First-principles data

Calculations on the reaction of adsorbed NH2 with adsorbed oxygen to form adsorbed NH and adsorbed OH on Al/Cu-terminated η2-CuAl(001), with cell axes ordered b < c < a with optB88-vdW//rev-vdW-DF2 (remark: not checked against measurements) yield a reaction energy for separately adsorbed reactants and products of 0.80 eV. With HSE06, we obtain for Ni substituting for Y (NiY) in YAG (yttrium aluminum garnet) [No. 230] (remark: a charge may not be stable; a further charge may be stable; the carriers may be the host's own; this method missed its lab check) a max. stable charge state q of 2 e. With ωB97M-V/SMD//B3LYP-D4, we obtain for the second transition state in the aqueous cleavage of the Si-Ge bond of Si(OH)3-GeH3 (a cluster model of SiGe) by water (helped by NH3) (3 further explicit waters, etchant at 1 mol/L, associative path; at this point: H transfer) a Wiberg bond index of the Si–Ge bond to the leaving group of 0.84, an IAO charge on the central Si atom of 1.56 e and an IAO atomic charge on the departing Ge atom of 0.09 e. With LAK on r2SCAN geometries, we obtain for an O atom (bonded to 1 In and 2 Ga; 3.07 Å from the defect) at interstitial H (charge +1; as a hydroxyl; nearest metals Ga at 2.3 Å, In at 2.6 Å, In at 2.8 Å, Ga at 3.1 Å and In at 3.2 Å) in amorphous indium gallium zinc oxide with an atomic ratio of In:Ga:Zn = 2:1:1 (remark: such values missed their lab check; a learned potential made the glass; includes a lasting rearrangement of the glass) a ¹⁷O quadrupolar coupling constant C_Q of 5.45 MHz. Calculations on cubic BN (F-43m) doped with Se on 1.56% of the N sites (1.3×10²¹ cm⁻³) (periodic dopants in charge state q = 0, undoped lattice parameters from r2SCAN, w/o SOC) with TASK on r2SCAN geometries (remark: not checked against measurements) yield a shift of the lowest split CBM level upon doping of -0.306 eV, a lowest-sublevel spectral weight of the split conduction band minimum (CBM) of 32 %, a doping-induced shift of the second-lowest level of the split conduction band edge of -0.074 eV and a spectral weight of the second-lowest sublevel of the split CBM of 66 %. Calculations on the gas-phase dissociative ionization e⁻ + NbCl4(NEtMe) → NbCl4⁺ + NEtMe + 2 e⁻ with PBE0-D3(BJ)//ωB97X-D3(BJ) (remark: not checked against measurements) yield a 0 K thermochemical threshold energy of 10.19 eV. With r2SCAN+rVV10, we obtain for the reaction O-H* + GeMe4 → O-GeMe3* + CH4 (first ligand exchange) on hydroxylated α-Al2O3(0001) (15.3 bridging OH nm⁻²) (1.37 nm² supercell) a theoretical HOMO–LUMO gap of the thin slab before reaction (including surface states) of 4.97 eV, a theoretical E_gap (thin slab, incl. surface states, TS) of 3.37 eV and a theoretical thin-slab band gap with surface states for the product surface after any gaseous product has desorbed of 3.80 eV. Calculations on a Br atom (bonded to Si of the surface; one of 2 alike) of reacted Br2 (split into 2 × Br (on Si)) on (111) face of silicon whose topmost atoms each carry a single hydrogen atom (surface concentration Γ = 0.87 nm⁻²) with PBEsol ΔSCF on r2SCAN+rVV10 geometries (remark: its lab check passed, but had no case like this; other products may be lower) yield a Br 3d5/2 core-level binding energy (CLBE, from the surface's pre-adsorption vacuum level, aligned to one measured peak) of 73.95 eV. With ωB97M-V//ωB97X-D3(BJ), we obtain for the gas-phase dissociation MnCp(CO)(OH2)⁺ → MnCp(OH2)⁺ + CO (remark: not checked against measurements) an E_diss at 0 K of 0.46 eV. With LAK on r2SCAN geometries, we obtain for a Ga atom (bonded to 4 O; 3.23 Å from the defect) at interstitial H (charge -1; as H on metal; nearest metals Ga at 1.6 Å, Zn at 1.8 Å, Ga at 2.9 Å, Ga at 3.2 Å and In at 3.4 Å) in amorphous In-Ga-Zn oxide (In:Ga:Zn = 3:2:1) (remark: such values missed their lab check; a learned potential made the glass; usually not the lowest form at this charge) a nuclear quadrupole coupling constant C_Q of ⁷¹Ga of -21.3 MHz. With rev-vdW-DF2//r2SCAN+rVV10, we obtain for the etch step (*O)2SiF2 + HF(g) + NH3(g) → (*O)SiF3 + *OH + NH3(g) (HF breaking the Si-O back bond, with NH3 as the proton's relay) on amorphous SiO2 surface with 4.1 OH nm⁻² (four-coordinate silicon site, initial bond distances 1.58 and 1.58 Å to fluorine, 1.59 and 1.61 Å to oxygen, 1.45 nm² cell) (remark: r2SCAN+rVV10 missed its lab check on barriers; a barrierless path may exist; a higher saddle may lie on the way; one patch of a glass that a learned potential made; one site of one small amorphous model; the reference surface relaxed to a lower form; the saddle covers only a later part of the step; the surface is metastable, as it has a lower form) an energy barrier from the start of the reaction path of 0.78 eV and a TS energy relative to separated reactants of -1.04 eV. With r2SCAN on HSE06 geometries, we obtain for Ge on La's site next to Ge on La's site in hexagonal La2O3 [P-3m1] (charge +1, spin 1/2, about C1 symmetry) (remark: this charge is never the stable one) a total net spin on germanium atoms of 0.48 electrons, a total net spin on lanthanum atoms of 0.03 electrons and a total net spin on oxygen atoms of 0.49 electrons.